low-density a-InGaZnO4 containing one V_O, ρ = 4.75 g cm⁻³, mean for O sites with a first coordination shell of 1 In, 1 Ga and 1 Zn / r2SCAN (remark: a learned potential made the glass; not checked against measurements) / energy offset from the mean O site, q = +2: 0.07 eV